compound	case	theory	remark	adsorption energy (negative values indicate binding) [eV]
clean In-adatom InN(000-1)-(2×2) surface	reaction AlCH3(g) → AlCH3* (adsorption of a growth species), periodic surface cell, 1.30 nm²	RPBE//r2SCAN+rVV10	not checked against measurements; a bond of the slab itself opens	-5.07
clean InAs(001)-β2(2×4)	reaction P2(g) → P2* (adsorption of a growth species), 2.96 nm² cell	HSE06-D3(BJ)//r2SCAN+rVV10	not checked against measurements	-1.32